Lanthanum-site strontium in tetragonal LaCoIn5 [P4/mmm] (site fraction 1/4) was studied in PET-OMAD-S (machine-learned potential), where its ΔE_sub equals 0.68 eV.